Computed values

Formula & Symmetry & System & Method & Remark & Result \\
\hline
Be3ZnAt8 & No. 5 & - & r2SCAN+D3(BJ) & - & average distance from Be to its 4 nearest neighbors 2.529 angstrom; average distance from Zn to its 4 nearest neighbors 2.702 angstrom \\
Ca2ZrFeO6 & No. 225 & - & r2SCAN & without LO-TO splitting & maximum zone-center phonon frequency (no LO-TO splitting) 851 1/cm \\
Cu2CdPbS2Se2 & No. 42 & - & PET-MAD-S 1.6 (machine-learned potential) & - & Voigt–Reuss–Hill shear modulus 20.34 GPa; polycrystalline Young's modulus (Hill) 54.85 GPa; Hill-averaged Poisson ratio 0.348; polycrystalline longitudinal sound velocity 3.859 km/s; transverse acoustic velocity vT in polycrystalline form 1.863 km/s; ΘD (elastic) 217.1 K \\
TeOBr2I2 & No. 12 & in the WOBr2I2 lattice & r2SCAN+rVV10 & - & ⟨dNN⟩ 2.444 angstrom; average Te-site bond length (2 nearest neighbors) 1.887 angstrom \\
ordered Cd0.25Hg0.75Te & No. 121 & under 1 GPa & LAK & - & volume 37 Å^3/atom \\
Ti2NP & No. 160 & - & LDA & - & volume 12 Å^3/atom \\
HfGe3S2Se6 & No. 6 & - & HSE06+D3(BJ) & - & DOS near EF (about ±0.4 eV) 0.116 states/eV per atom \\
ScHf3Zr2 & No. 189 & - & MACE-MPA-0 (machine-learned potential) & without LO-TO splitting & maximum zone-center phonon frequency (no LO-TO splitting) 166 1/cm \\